With HSE06, we obtain for Co4ZrTaSi4 (Cmmm) (+0.8% biaxial strain in the (001) plane) an electronic DOS in a window of about ±0.2 eV centered on the Fermi energy of 0.294 states/eV per atom, a strain-induced change in total energy of 2.496 meV per atom and an average in-plane normal stress (+ tensile, − compressive) of 3.856 GPa.